Simulation summary

compound  symmetry  system  method  remark  result
gas-phase ion-pair formation e⁻ + PH(NMe2) → PH⁻ + NMe2⁺ (rearranged) + e⁻  -  -  ωB97M-V//ωB97X-D3(BJ)  not checked against measurements  thermochemical threshold energy at 0 K 7.73 eV
diffusion of the pair of substitutional Cl and a vacancy on Ni sites along the Σ5 (210)[001] symmetric tilt grain boundary in CsCl-type NiAl  -  -  DFT (r2SCAN)  not checked against measurements; a lower path may exist  migration barrier (along [001]) 1.63 eV; migration barrier (along [1-20]) 2.82 eV; migration barrier in the easiest direction minus the bulk's -1.40 eV; migration barrier in the easiest direction minus the bulk's, plus the segregation energy -3.19 eV
Ti  P6_3/mmc, No. 194  Rh diffusing by the vacancy mechanism, on Ti's site, paired with a vacancy of Ti  DFT (r2SCAN)  not checked against measurements; a lower path may be missing  migration barrier (in all three dimensions) 0.75 eV; top of the highest hop in which the guest moves (above the lowest guest-vacancy pair) 0.75 eV
3C-SiC  F-43m  Cr on C's site, charge +2, 2 unpaired electrons, Cr relaxed off the site, like an interstitial beside a vacancy, no free-carrier scattering, 1e20 defects/cm³  r2SCAN + T-matrix and Boltzmann transport  this method missed its lab check on dopants that give free carriers; leaves out scattering by the defect's spin or reorientation; may not be converged in the phonon mesh; rough, as a distortion around the defect is nearly unstable; the force constants are rough  lattice thermal conductivity at 300 K (with only the defect's mass change) 288 W/(m K)
Si0.5Ge0.5(100)-(2×1), with one Cl on each dimer atom  -  etch step H(g) → H (on its neighbour Si), with the surface's Si-Si parted (the first reaction of H• near the Si-Si back bond of (*GeCl)(*Si)2SiCl), near the site: one Si atom starts bonded to Si at 2.36, Si at 2.36, Si at 2.39, Ge at 2.41 Å, 1.22 nm² cell  rev-vdW-DF2//r2SCAN+rVV10  r2SCAN+rVV10 missed its lab check on barriers; another bond may react more easily; one random arrangement of the alloy; semilocal DFT tends to lower or remove radicals' barriers; the saddle may be that of another motion  activation barrier (from the adsorbed state) 0.02 eV; transition-state energy (relative to the separated reactants) -0.05 eV; reverse barrier 1.08 eV; overall barrier (largest rise from any state to a later one) 0.02 eV
Al at the Σ5 (310)[001] symmetric tilt grain boundary in bcc W  -  one solute atom per 0.79 nm²  RPBE  only its sign in r2SCAN was checked against measurements  Rice-Wang change in the work of separation per solute atom (negative if embrittling) (solute at its most stable site on either fracture surface) -1.48 eV
ordered Hf0.5Zr0.5O2  Pc, No. 7  substitutional Pt on the Hf site (PtHf), polar orthorhombic phase, Hf and Zr in alternate (001) planes, charge -3, spin 1/2, about C1 symmetry, nucleus: Zr with 7 O at 2.07 to 2.32 Å, 3.9 Å from the atom with the most spin  r2SCAN on HSE06 geometries  hardly checked against measurements for such a metal; this charge is never the stable one; the isotropic part lacks core polarization; in a test radical the isotropic part was over 25% off the all-electron value  axial ⁹¹Zr hyperfine coupling b (A∥ = a + 2b) -1.67 MHz
gaseous HfCl3(hmds)  -  name: (bis(trimethylsilyl)amido)trichlorohafnium  binary-encounter-Bethe (BEB) theory on Hartree-Fock orbitals with an ωB97M-V threshold  not checked against measurements  peak total electron-impact ionization cross section 36.5 Å²; electron energy at the peak of the ionization cross section 73 eV